Compound	System	Functional	Remark	Result
O vacancy with 2 added H atoms near the amorphous HfO2/amorphous InGaZn4O7 interface	0.6 Å into the amorphous InGaZn4O7 from interface 1	HSE06 hybrid DFT	one site in one model; a metastable level; the glass itself may hold the carrier; this method missed its lab check	Et − Ev (+1/0), a-InGaZn4O7 1.80 eV
near-interface oxygen vacancy in a-Al2O3/a-InGaZn4O7	0.2 Å into the amorphous InGaZn4O7 from interface 2, at a site bonded to 1 Al + 1 In + 1 Zn	r2SCAN meta-GGA	one site in one model; one charge is only metastable; the glass itself may hold the carrier; a lower structure may be missing; the same calculation in HSE06 missed its lab check	Et − Ev (+2/+1), a-InGaZn4O7 1.71 eV; Et − Ev (+2/0), a-InGaZn4O7 1.54 eV